Computed values

Calculations on the band of the O-H stretch of weakly hydrogen-bonded OH bonded to Si (the higher in wavenumber of 2 such; 2 modes per cell) at the reacting site before the step O-SiMe3* + HfCl4 → O-HfCl3* + SiMe3Cl (earlier: SiMe3(NMe2) binds at O-H and loses NMe2 as HNMe2) on α-cristobalite SiO2(101) with 4.9 single silanols per nm² (1.6 nm² cell) with rev-vdW-DF2 (remark: not checked against measurements) yield an infrared intensity I⊥ (per cell, field perpendicular to the surface plane) of 1.4 km/mol.

With r2SCAN+rVV10, we obtain for the band of the Si-H stretch of SiH bonded to three Si (4 modes per cell) at the reacting site after the step Si-H* + Ru(EtCp)(dmpd) → Si-Ru(EtCp)* + Hdmpd (dmpd = 2,4-dimethylpentadienyl) on (2×1)-reconstructed Si(100) surface with each dimer atom capped by a single H (simulation cell of 1.2 nm²) (remark: not checked against measurements; the product may have lower forms) an infrared intensity I⊥ (per cell, field perpendicular to the surface plane) of 44 km/mol.

Calculations on the band of the torsion of CH3 bonded to C (2 modes per cell) at the reacting site before the step O-H* + O-SiH2(NHtBu)* → (O)2SiH2* + tBuNH2 (earlier: SiH2(NHtBu)2 binds at O-H and loses NHtBu as tBuNH2) on amorphous InGaZnO₄ slab bearing 6.9 OH per square nanometer of surface (simulation cell of 1.2 nm²) with r2SCAN+rVV10 (remark: not checked against measurements; one small patch, and a learned potential made the glass) yield an infrared intensity I⊥ (per cell, field perpendicular to the surface plane) of 0.0 km/mol.

With GGA-PBEsol, we obtain for the band of the up-and-down vibration of H bonded to three Mo (mixed with the in-plane vibration of H bonded to three Mo; one mode per cell) at the reacting site after the step Et* → CH2=CH2* + H* (earlier: Et is adsorbed alone) on bare (110)-oriented Mo (simulation cell of 1.1 nm²) (remark: not checked against measurements; the product may have lower forms) an infrared intensity I⊥ (per cell, field perpendicular to the surface plane) of 0.3 km/mol.

With GGA-PBEsol, we obtain for the band of the twist of NH2 bonded to Hf and Si (mixed with the rock of NH2 bonded to Hf and Si; Si-N stretch of NH2 bonded to Si; the 2nd highest in wavenumber of 3 such; one mode per cell) at the reacting site after the step N-H* + HfBr4 → N-HfBr3* + HBr on β-Si₃N₄(0001) covered with NH₂ (6.0 nm⁻²) and NH (6.0 nm⁻²) (simulation cell of 1.5 nm²) (remark: not checked against measurements; the product may have lower forms) an infrared intensity I⊥ (per cell, field perpendicular to the surface plane) of 18 km/mol.